Calculated properties

| compound | symmetry | case | method | remark | result | expt. |
|---|---|---|---|---|---|---|
| Hf2Sn2C3O | R-3m | at 15 GPa | PBEsol | - | compression modulus 246 GPa | - |
| LaRuAuGa2 | P4/nmm | - | optPBE-vdW | - | formation energy per atom -0.54 eV per atom | - |
| CoNi7Si2Ge2 | Pm | at 15 GPa | r2SCAN | - | mean atomic volume 10.4 A^3/atom | - |
| niobium aluminum nitride Nb3AlN2 | P63/mmc, hexagonal | under biaxial strain of -1% in the (0001) plane | r2SCAN | - | mean atomic volume 13.0 A^3/atom | - |
| CaNb2O6 (calcium metaniobate) | C2/m, monoclinic | - | PBEsol | - | low-frequency dielectric constant 15.9 | CaNb2O6 (Pbcn): static permittivity = 22.8 (298 K, component 11, at 5-500 kHz) |
| C7H5Bi | Pc | - | PET-OMAD-S+D3(BJ) (machine-learned potential) | - | formation energy per atom 0.42 eV per atom | - |
| V2C (vanadium hemicarbide) | I4/mcm, tetragonal | - | PET-OMAD-S (machine-learned potential) | - | formation energy per atom -0.42 eV per atom | V2C (β, hexagonal, P63/mmc): formation enthalpy = -147.4 kJ/mol (298 K) |
| intermetallic V5Mn4Cu | P4/mmm, tetragonal | - | PBEsol | - | formation energy per atom -0.20 eV per atom | - |
| lead niobium oxide PbNbO3 | Pm-3m, cubic | - | PBEsol | - | DOS near E_F (about ±0.2 eV) 0.396 states/eV per atom; shear modulus (VRH average) 34.16 GPa; aggregate Young's modulus Y (VRH) 96.84 GPa; C11 348.1 GPa; C12 119.8 GPa; C44 10.43 GPa | - |
| BrLu3O4 | P4/mmm, tetragonal | - | PBEsol | without LO-TO splitting | top zone-centre optical mode 568 cm^-1 | - |
| Ga10NbNi2TaTi2 | I4/mmm, tetragonal | - | PBEsol | - | mean atomic volume 15.0 A^3/atom | - |
| C54 titanium digermanide | Fddd, orthorhombic | - | HISS+SOC | - | DOS near E_F (about ±0.2 eV) 0.248 states/eV per atom | - |
| intermetallic FeCo6Ga3 | P21/m, monoclinic | +1.5% uniaxial strain parallel to [100] | PBEsol | - | lattice parameter along the a axis 7.024 Å; unit-cell parameter b 3.954 Å; unit cell dimension c 8.431 Å; density ρ 9.108 g cm⁻³; mean nearest-neighbour distance 2.416 Å; shortest Ga–neighbor distance in the first coordination shell 2.412 Å | - |
| ZrS3 (zirconium trisulphide) | Cmcm, orthorhombic | at a pressure of 3 GPa | DD-r2SCANH | - | calculated E_g 1.81 eV | ZrS3 (monoclinic, P21/m) at ambient pressure: optical gap = 2.17 eV (single crystal, optical transmission) |
| intermetallic Ta7Mo | I4/mmm, tetragonal | - | PBEsol | - | DOS near E_F (about ±0.2 eV) 1.190 states/eV per atom | - |
| intermetallic Ta4IrCd3 | Pmmm, orthorhombic | - | r2SCAN+rVV10 | - | DOS near E_F (about ±0.2 eV) 0.472 states/eV per atom | - |
| Pb3CdSe2Te2 | R-3m | - | r2SCAN | - | CBM effective mass 0.17 mₑ | - |
| intermetallic MgAu5Ag2 | I4/mmm, tetragonal | - | r2SCAN | - | mean atomic volume 17.3 A^3/atom | - |
| Ir4NiCu | P3m1 | - | r2SCAN | - | DOS near E_F (about ±0.2 eV) 1.290 states/eV per atom | - |
| SSe2Sn2Zn | Cmc21, orthorhombic | - | PBEsol | - | formation energy per atom -0.47 eV per atom | - |
| GeSb6S10 | R-3m | at 1.5 GPa | r2SCAN+rVV10 | - | lattice parameter along the a axis 3.852 Å; unit cell dimension c 90.91 Å; density ρ 4.791 g cm⁻³; mean nearest-neighbour distance 2.679 Å; shortest Ge–neighbor distance in the first coordination shell 2.686 Å; d_max from Ge to its first coordination shell 2.686 Å | - |
| intermetallic Rh2Ir4In7Sn | Pm, monoclinic | - | HSE06 | - | DOS near E_F (about ±0.4 eV) 0.416 states/eV per atom | - |
| AlBi3Cd3Ga2Te3 | Cc, monoclinic | - | r2SCAN | - | calculated E_g 0.00 eV | - |
| intermetallic MnPtFe4 | Cmmm, orthorhombic | - | r2SCAN | - | formation energy per atom -0.16 eV per atom | - |